Simulation summary

vanadium nitride V2N (P-31m), interstitial oxygen atom (O_i), another low site, O next to 6 V and 1 N, host N displaced off the lattice sites, 1.89 Å from the nearest ideal V site
functional: DFT-r2SCAN
O LVM energy (lowest of 3 modes, fixed host): 61 meV
O vibrational energy ħω (middle of three modes, frozen host lattice): 61 meV
highest vibrational mode energy ħω of O (host atoms fixed): 66 meV